ScHfNb2C4 (scandium hafnium niobium carbide) in R3m; r2SCAN, intrinsic part, bands filled at 300 K; r2SCAN spin Hall conductivity with spin polarization parallel to the spin current 73 ħ/e S/cm; spin Hall conductivity σ_SH from the r2SCAN meta-GGA -89 ħ/e S/cm